r2SCAN predicts that a Ru$_\text{Co}$ center in rhombohedral Hf-Mn-Co compound Hf$_2$MnCo$_3$ (space group R-3m) (substituted fraction x = 1/12) has a lattice constant a of 4.971 Å, a lattice constant c of 11.95 Å, a mean distance from the doped site to its 6 nearest neighbours of 2.534 Å and a change in volume per atom of 1.411 %.
r2SCAN predicts that tetragonal Ta-W compound TaW$_7$ (space group P4/mmm) has a lattice constant a of 4.500 Å and a lattice constant c of 6.366 Å.
r2SCAN gives Hg3Zn5S3Se5 (space group P3m1) a lattice constant a of 4.052 Å and a lattice constant c of 26.88 Å.
r2SCAN predicts that Sn substituting for Ga (site 4 of 4) in Ga2AsSb (space group P1) (1 in 16) has a lattice constant a of 4.216 Å, a lattice constant b of 7.242 Å, a lattice constant c of 7.310 Å, a mean distance from the doped site to its 4 nearest neighbours of 2.757 Å and a change in volume per atom of 2.438 %.
r2SCAN gives a Lu$_\text{Y}$ center (16-fold site) in monoclinic Y-Zn-Al compound Y$_3$Zn$_2$Al$_7$ (space group C2/m) (substituted fraction x = 1/9) a lattice constant a of 9.548 Å, a lattice constant b of 5.510 Å, a lattice constant c of 9.136 Å, a mean distance from the doped site to its 16 nearest neighbours of 3.259 Å and a change in volume per atom of -0.491 %.
r2SCAN gives orthorhombic V-W compound VW$_3$ (space group Immm) a lattice constant a of 4.413 Å, a lattice constant b of 4.419 Å, a lattice constant c of 6.242 Å, a density of 16.44 g/cm³, a mean distance to the nearest neighbour of 2.703 Å and a mean distance from V to its 8 nearest neighbours of 2.704 Å.
PBEsol predicts that a Cs$_\text{Tl}$ center in rhombohedral thallium tin bromide TlSnBr$_3$ (space group R3c) (substituted fraction x = 1/6) has a lattice constant a of 7.973 Å, a lattice constant c of 19.85 Å, a mean distance from the doped site to its 6 nearest neighbours of 3.690 Å and a change in volume per atom of 0.733 %.
r2SCAN gives a W$_\text{Al}$ center in A15 Nb$_3$Al (substituted fraction x = 1/8) a lattice constant a of 5.186 Å, a mean distance from the doped site to its 12 nearest neighbours of 2.897 Å and a change in volume per atom of 0.166 %.
r2SCAN gives a Cl$_\text{N}$ center (site 4 of 4) in tetragonal titanium tantalum nitride Ti$_5$Ta$_3$N$_4$ (space group P4mm) (substituted fraction x = 1/16) a lattice constant a of 3.099 Å, a lattice constant c of 16.02 Å, a mean distance from the doped site to its 6 nearest neighbours of 2.423 Å and a change in volume per atom of 1.893 %.
r2SCAN gives Ti substituting for Nb (site 2 of 2) in Zr3Nb2MoN6 (space group P3m1) (1 in 8) a lattice constant a of 3.053 Å, a lattice constant c of 16.58 Å, a mean distance from the doped site to its 6 nearest neighbours of 2.209 Å and a change in volume per atom of -0.392 %.
r2SCAN predicts that a Li$_\text{Si}$ center in hexagonal barium silicide BaSi$_2$ (space group P6/mmm) (substituted fraction x = 1/24) has a lattice constant a of 4.139 Å, a lattice constant c of 5.138 Å, a mean distance from the doped site to its 3 nearest neighbours of 2.480 Å and a change in volume per atom of 0.879 %.
r2SCAN gives monoclinic indium aluminum antimonide In$_3$AlSb$_4$ (space group Cm) a lattice constant a of 29.91 Å, a lattice constant b of 4.567 Å and a lattice constant c of 7.912 Å.